Computed values

When Si: silicon with 1 H added and 2 Si removed, in charge state −1, structure 82d5be is calculated with PBEsol, the E_rel (start = 0) is -1.20 eV.